Pnnm OsSb2(010) on P43212 SiO2(100)
functional: r2SCAN+rVV10 with HSE06 band edges
ΔE_v (OsSb₂ relative to SiO₂): 3.08 eV
ΔE_c (OsSb₂ relative to SiO₂): -3.63 eV

ScRh₃(100) (Pm3̄m) grown on RbF(100) (Fm3̄m)
functional: r2SCAN+rVV10
minimum interfacial distance: 2.21 Å
interface dipole potential: 4.11 eV

NaLuS₂(0001) (R3̄m)/TiO₂(110) (P4₂/mnm)
functional: r2SCAN+rVV10 with HSE06 band edges
ΔE_v (NaLuS₂ relative to TiO₂): 2.60 eV
ΔE_c (NaLuS₂ relative to TiO₂): 2.47 eV

CdS(110) (F4̄3m) grown on Ge(110) (Fd3̄m)
functional: r2SCAN+rVV10
ideal work of separation: 1.61 J/m^2
minimum interfacial distance: 2.35 Å
interface dipole potential: 0.0230 eV

W₅Si₃(110) (I4/mcm) grown on AlInAs₂(100) (P4̄m2) [zincblende (110)]
functional: r2SCAN+rVV10
minimum interfacial distance: 2.39 Å
interface dipole potential: 0.287 eV

Li(100) (Im3̄m) grown on LuS(100) (Fm3̄m)
functional: r2SCAN+rVV10
ideal work of separation: 0.884 J/m^2
minimum interfacial distance: 2.31 Å
interfacial contact potential: 0.652 eV

WN(0001) (P6̄m2) grown on Ho(0001) (P6₃/mmc), coincidence cell 3
functional: r2SCAN+rVV10
ideal work of separation: 6.38 J/m^2
minimum interfacial distance: 2.12 Å
interfacial contact potential: 4.04 eV

Si₃Ge(210) (P4̄m2) [diamond structure (310)] grown on LaInO₃(100) (Pnma)
functional: r2SCAN+rVV10
ideal work of separation: 1.89 J/m^2
minimum interfacial distance: 1.63 Å
interface dipole potential: 0.856 eV

cubic BaNbO₃
functional: r2SCAN, for its lowest face
γ_s: 1.27 J/m^2

HfTe₃(101̄) (P2₁/m) grown on BN(110) (F4̄3m)
functional: r2SCAN+rVV10
remark: this method failed a lab check: work of separation
ideal work of separation: 0.384 J/m^2

La₂O₃(0001) (P3̄m1) grown on PbTe(111) (Fm3̄m), coincidence cell 3
functional: r2SCAN+rVV10
ideal work of separation: 0.336 J/m^2
minimum interfacial distance: 2.49 Å
interface dipole potential: -0.609 eV

monoclinic Sc2 Te4 Zr1 (space group C2/m), partner: MgO(001), face: (1 0 0)
functional: r2SCAN+rVV10
r2SCAN+rVV10 work of adhesion to MgO(001): 0.21 J/m^2
r2SCAN+rVV10 wetting ratio with MgO(001): 0.10

Na₃OCl(100) (Pm3̄m) grown on BaTiO₃(100) (P4mm)
functional: r2SCAN+rVV10
ideal work of separation: 1.98 J/m^2
minimum interfacial distance: 1.84 Å
interface dipole potential: -2.55 eV

SmRh(100) (Pm3̄m) grown on CaO(100) (Fm3̄m)
functional: r2SCAN+rVV10
remark: this method failed a lab check: work of separation
ideal work of separation: 2.25 J/m^2

SiO₂(101) (I4̄2d)/CdSe(101̄0) (P6₃mc), coincidence cell 2
functional: r2SCAN+rVV10 with HSE06 band edges
ΔE_v (SiO₂ relative to CdSe): -3.18 eV
ΔE_c (SiO₂ relative to CdSe): 3.19 eV

YCo₅(101̄0) (P6/mmm) grown on CaPtF₆(011̄2) (R3̄)
functional: r2SCAN+rVV10
minimum interfacial distance: 2.00 Å
interface dipole potential: -2.36 eV

Ca₂Ta₂O₇(110) (Fd3̄m)/HfS₃(001) (P2₁/m)
functional: r2SCAN+rVV10 with HSE06 band edges
ΔE_v (Ca₂Ta₂O₇ relative to HfS₃): 0.657 eV
ΔE_c (Ca₂Ta₂O₇ relative to HfS₃): 2.43 eV

Mg(0001)/1L PbI₂ contact
functional: r2SCAN+rVV10
W_ad (unrelaxed): 0.193 J/m^2
sheet-to-surface distance: 3.67 Å
WF of the contact: 3.91 eV
vacuum-level shift ΔE_vac upon sheet adsorption: -0.0565 eV

BaPd(010) (Cmcm) on top of K₂S(110) (Fm3̄m), coincidence cell 3
functional: r2SCAN+rVV10 with HSE06 band edges
remark: this method failed a lab check: a barrier's change between two metals on one substrate
Schottky barrier to the conduction band: 0.317 eV
Schottky barrier to the valence band: 3.04 eV